Computed values

compound; symmetry; theory; remark; highest zone-center phonon frequency [cm-1]
MnAg intermetallic; Pm-3m, No. 221; DFT (LDA); "not the ground state; without LO-TO splitting"; 206